First-principles data

rev-vdW-DF2 gives breakdown of Ru(PF₃)₅* into Ru(PF₃)₄* and PF₃* on an Ru(0001) surface carrying a preadsorbed O layer of 5.0 atoms per nm² (1.59 nm² cell) (remark: the barrier may be too high, as the path starts above the reactants' lowest state; further bonds break past the saddle) a breaking Ru-P bond distance at the TS of 3.02 angstrom, a transition-state imaginary-mode wavenumber with immobile slab atoms, sign dropped of 133 cm^-1, a net Bader charge of the adsorbate at the transition state of -0.24 e and a zero-point vibrational energy correction to the forward reaction barrier of -0.08 eV.